When HfTe3 in P21/m (compare: mixture) is calculated with BEEF-vdW against the same mixture relaxed again, the energy in BEEF-vdW above the mixture of its competing phases is 26 meV per atom.
We ran BEEF-vdW against the same mixture relaxed again on Zr₄CoBi₂ intermetallic in I4/mcm (compare: mixture) and found that its energy in BEEF-vdW above the mixture of its competing phases is -23 meV per atom.